Simulation summary

HSE06 predicts that an N vacancy near the interface of Al2O3 on Al0.25Ga0.75N(0001) (3.5 Å into the Al0.25Ga0.75N from interface 2, the N face, (000-1), of Al0.25Ga0.75N against Al2O3, at a site bonded to 4 Ga, Fermi level at the VBM of Al0.25Ga0.75N, against N2 molecules) (remark: one site in one model; not checked against measurements) has a formation energy (charge +2) of -0.30 eV, a formation energy (charge +1) of 0.61 eV, a formation energy (charge 0) of 3.96 eV and a formation energy (charge -1) of 7.28 eV.
RPBE on r2SCAN geometries gives vacancy-mediated La diffusion in V2AlC (P6_3/mmc) (substitutional on the Al site, paired with V_Al) (remark: the same calculation in r2SCAN missed its lab check; may not be converged with the cell's size) an activation energy of diffusion at a fixed vacancy concentration of 0.01 eV.
r2SCAN on HSE06 geometries predicts that the N-Al pair (N_O–Al_In) in c-In2O3 (charge +2, spin 1/2, on the In site with 6 O at a mean 2.19 Å, about C1 symmetry, nucleus: In with 6 O at 2.13 to 2.36 Å, 3.34 Å from the atom with the most spin) has a quadrupole coupling eQVzz/h of ¹¹⁵In of 186 MHz and a net spin on the atom (in its Voronoi cell) of 0.011 electrons.
ωB97M-V/SMD//B3LYP-D4 predicts that the aqueous-phase hydrolysis of the Si-O linkage by H3O⁺ in the Si(CH3)(OH)2-OH cluster representing a low-κ organosilicate dielectric (3 additional explicit water molecules, 1 M etchant, associative mechanism) (remark: this method missed its lab check; probably too high, as the hydronium must stay beside the bond) has a Gibbs energy of the reactant complex relative to the separated reactants (25 °C) of 25.3 kJ/mol, a Gibbs energy of the intermediate relative to the separated reactants (adduct, 25 °C) of 76.5 kJ/mol and a Gibbs energy of the product complex relative to the separated reactants (25 °C) of 28.2 kJ/mol.
r2SCAN+rVV10 predicts that a freestanding (210)-oriented brookite (Pbca) TiO2 film 4 cation layers thick (reference cell for hkl: 9.2 × 5.4 × 5.1 Å, adsorbate loading per face: 7 H2O per 73 Å²) (remark: not checked against measurements; some molecules are loosely bound and turn easily; sensitive to the arrangement of H; the k-mesh can miss a band edge) has an ionisation energy (mean of both faces) of 6.80 eV, an electron affinity (mean of both faces) of 4.00 eV and a calculated band gap (counting any surface states) of 2.79 eV.
G0W0@ωB97X-D3(BJ)//ωB97X-D3(BJ) predicts that gaseous MnEt(CO)4 (name: tetracarbonyl(ethyl)manganese) (remark: not checked against measurements) has a binding energy of occupied level 19 (counted from the highest, with levels of like energy grouped) of 19.5 eV, a binding energy of occupied level 20 (counted from the highest, with levels of like energy grouped) of 20.2 eV, a binding energy of occupied level 21 (counted from the highest, with levels of like energy grouped) of 24.6 eV and a binding energy of occupied level 22 (counted from the highest, with levels of like energy grouped) of 34.7 eV.
ωB97M-V/SMD//B3LYP-D4 with no outer waters gives the aqueous conversion of [MoO(C4H4O6)(OH)(H2O)2] (distorted octahedral, doublet, ligand bound by 1 alcohol O and 1 carboxyl O, protonated at alcohol O and carboxyl O) to [MoO(C4H4O6)(OH)(H2O)] (trigonal bipyramidal, doublet, ligand bound by 1 alcohol O and 1 carboxyl O, protonated at alcohol O and carboxyl O) (balanced by liquid water; ligand, in any protonation state: L-tartrate) (remark: not checked against measurements) a standard Gibbs energy change at 25 °C of -12.3 kJ/mol.
r²SCAN predicts that an In atom (bonded to 6 O; 3.16 Å from the defect) at interstitial H (charge -1; as H on metal; nearest metals In at 1.8 Å, Ga at 1.9 Å, Ga at 2.7 Å, Ga at 3.2 Å and In at 3.2 Å) in amorphous InGaZnO_x (In/Ga/Zn molar ratio 2/1/1) (remark: not checked against measurements; a learned potential made the glass; the structure isn't a minimum in HSE06; usually not the lowest form at this charge; includes a lasting rearrangement of the glass; without the cell's charged background, about 0.2 eV higher per unit of positive charge; with the core hole its sign may differ) has an initial-state In 1s binding-energy shift (relative to its element's mean in the defect-free film) of 0.23 eV and an initial-state In 1s binding-energy shift (relative to the same atom without the defect) of -0.01 eV.
LAK on r2SCAN geometries predicts that a Zn atom (bonded to 4 O; to 3 O without the defect; 3.96 Å from the defect) at an O vacancy holding two H (charge +2; as one H on metal and a hydroxyl; the missing O was bonded to 3 Ga; nearest metals Ga at 1.6 Å, Ga at 2.6 Å, Ga at 3.0 Å, Ga at 3.3 Å and Ga at 3.3 Å) in a-GaZnO (Ga:Zn = 5:1) (remark: such values missed their lab check; a learned potential made the glass) has a quadrupole coupling C_Q of ⁶⁷Zn of -13.1 MHz.
rev-vdW-DF2//r2SCAN+rVV10 predicts that the etch step *OH + *OH → *O + H2O(g) (H2O forming from OH and a neighbouring OH; once the site has reacted with 2 HCl) on pristine RuO2(110) surface (simulation cell with a 1.18 nm² cross-section parallel to the surface) (remark: not checked against measurements; its electronic state is in doubt; other bonds change too; r2SCAN+rVV10's magnetism here may be an artefact; the initial surface may have a lower form) has a reaction energy (to the separated products, at the best site found) of 1.69 eV.
r2SCAN+rVV10 gives one HCl molecule in TiSi2O6 glass (min.-energy site, 1 cell, d(center–nearest atom) = 2.46 Å in pristine glass, min. contact d(H···O) = 1.63 Å) (remark: not checked against measurements; a learned potential made the glass; for the intact gas, which may also react with the glass) a solution energy (from the free gas, negative if bound) of -0.29 eV and a zero-point correction to the solution energy of 0.07 eV.
HSE06 ΔSCF on r2SCAN+rVV10 geometries gives a B atom (in B2H6; bonded to 4 H) of reacted B2H6 (rearranged) on pristine GaN(10-10) (θ = 1.01 nm⁻²) (remark: its lab check passed, but had no case like this; other products may be lower) a core-level B 1s binding energy (from the vacuum level of the adsorbate-free surface, calibrated to one measured line) of 193.86 eV.
PBEsol on r2SCAN geometries predicts that Be impurity in MoSi2 (I4/mmm) (chemical potentials bounded by the elemental phases or spontaneous vacancy formation, competing compounds not considered) (remark: the same calculation in r2SCAN missed its lab check; may not be converged with the cell's size; this route is in doubt) has an equilibrium activation energy of diffusion by Si vacancies, from its most stable site (Mo-rich) of 2.71 eV and an equilibrium activation energy of diffusion by Si vacancies, from its most stable site (Si-rich) of 3.62 eV.
PW6B95-D3(BJ)//ωB97X-D3(BJ) predicts that the reactant complex of the gas-phase protolysis Sc(Me-amd)Cp2 + HCl → Sc(Me-amd)CpCl + CpH (singlet; Me-amd: N,N'-dimethylacetamidinate) (remark: not checked against measurements) has an enthalpy at 298 K relative to the separated reactants of -32.2 kJ/mol.
LAK on r2SCAN geometries predicts that an O atom (bonded to 2 In, 1 Ga and 1 Zn; 2.57 Å from the defect) at an O vacancy with one H 2.8 Å away (charge -1; as H on metal; the missing O was bonded to 2 In, 1 Ga and 1 Zn; the metals nearest to the vacant site are In at 1.5 Å, In at 2.1 Å, Zn at 2.2 Å, Ga at 2.2 Å and Ga at 3.4 Å) in amorphous InGaZnO_x (In/Ga/Zn molar ratio 3/1/2) (remark: such values missed their lab check; a learned potential made the glass; metals trap two of the electrons, and in HSE06 such forms are almost never as stable as charge +1) has a quadrupole coupling C_Q of ¹⁷O of -2.47 MHz.
r2SCAN+rVV10 in VASP predicts that SiHCl3 adsorbed on bare TiN(111), ending in Ti (coverage 1.08 per nm², intact) (remark: this method missed its lab check; the slab's magnetism is unchecked; the slab's magnetism is probably much exaggerated; at best metastable, as a reacted form is lower in r2SCAN+rVV10) has an adsorption energy (negative if bound) of -0.71 eV.
r2SCAN+rVV10 gives a 6-atom manganese cluster supported on monolayer HfS2 in the 1T phase (most stable structure located, not reacted with the substrate) (remark: this method missed its lab check) a binding energy per atom against isolated adatoms (positive if bound) of -0.10 eV, an energy to detach one atom as an isolated adatom of 0.07 eV, a binding energy per atom against free atoms (positive if bound) of 2.30 eV, an energy to split into adsorbed clusters of 4 and 2 atoms of 0.81 eV and an energy to split into adsorbed clusters of 3 and 3 atoms of 0.98 eV.
r²SCAN predicts that near-interface oxygen vacancy in a-SiO2/a-InGaZnO4, structural model 2 (0.5 Å into the amorphous InGaZnO4 from interface 2, total charge 0, reaction: the O vacancy + H2 → 2 H on its cations) (remark: one path at one site in one model; only H's modes are counted; not checked against measurements) has a zero-point correction to the forward barrier (with hydrogen) of -0.045 eV, a zero-point correction to the forward barrier (with deuterium) of -0.032 eV, a zero-point correction to the reverse barrier (with hydrogen) of -0.064 eV, a zero-point correction to the reverse barrier (with deuterium) of -0.045 eV, a zero-point correction to the reaction energy (with hydrogen) of 0.019 eV and a zero-point correction to the reaction energy (with deuterium) of 0.013 eV.
r2SCAN+rVV10 predicts that polar orthorhombic (Pca21) Hf0.5Zr0.5O2 with N on 3.12% of the anion sites and compensating vacancies on 1.56% of the O sites ((001) film at -2% biaxial strain, one quasi-random Hf16Zr16O61N2 cell, uniform polarization reversal through the tetragonal structure) has a volume per cation site (at the transition state) of 32.66 Å³ and a calculated band gap (at the transition state) of 3.88 eV.
LAK on r2SCAN geometries predicts that P42/mnm SnO2 with [I_O] = 1.7×10²¹ cm⁻³ (3.12% of O sites) (neutral dopants repeated periodically, r2SCAN lattice constants of the undoped host, site symmetry m (C_s), SOC neglected) (remark: the same calculation in HSE06 missed its lab check; the host is distorted throughout the cell; another form is close in energy, and other methods may prefer it) has an optical effective mass of the electrons of 0.490 m_e and a unscreened plasma energy of 2.20 eV.
CCSD(T)//ωB97X-D3(BJ) gives the gas-phase oxidative addition IrCp + H2O → IrHCp(OH) (remark: the same calculation in ωB97M-V missed its lab check on transition metals' reaction enthalpies; strong spin-orbit coupling is left out) a reaction enthalpy at 298 K of -286.2 kJ/mol.
HSE06-D3(BJ)//r2SCAN+rVV10 predicts that the reaction Si* + 4 HCOOH(g) → Si vacancy holding 4 H + Si(HCOO)4(g) at a top Si atom (originally bonded to 4 O) on amorphous SiO2 with 1.4 free OH groups per square nanometre (simulation cell with a 1.45 nm² cross-section parallel to the surface) (remark: r2SCAN+rVV10 missed its lab check on which materials etch; a state may be metastable; another Si also takes a fifth neighbour, which the equation doesn't show; one patch of a glass that a learned potential made; the site is in a strained three-membered ring; the surface is metastable, as it has a lower form) has an overall reaction energy per atom removed of -1.42 eV.
r2SCAN+rVV10//rev-vdW-DF2 gives the conversion of C6H6* and O* to OH* and cyclic CCHCHCHCHCH* on rhodium (100) (remark: not checked against measurements) a reaction energy (each species adsorbed separately) of 0.90 eV.
r2SCAN with HSE06 band edges gives a Pd-for-Ba substitution in tetragonal BaTiO3 (remark: the perfect host is probably unstable at 0 K) a highest stable charge of 2 e and a lowest stable charge of -2 e.